Simulation summary

Q: What does r2SCAN+rVV10 give for orthorhombic Sn₄Sb₃Te (space group Cmmm, orthorhombic)?
A: The calculated band gap with SOC is 0.00 eV.

Q: What does r2SCAN+rVV10 give for orthorhombic FeTaTe₅ (space group Cmcm, orthorhombic)?
A: The calculated band gap with SOC is 0.00 eV.